Simulation summary

When gaseous BrF4⁺ (singlet, cation of: bromine tetrafluoride) is calculated with ωB97X-D3(BJ), the shortest distance from the central bromine atom to a ligand fluorine atom is 1.662 Å, the longest Br(center)–F(ligand) distance is 1.712 Å, the smallest F–Br–F bond angle is 87 ° and the widest angle at bromine between two Br–F bonds is 169 °.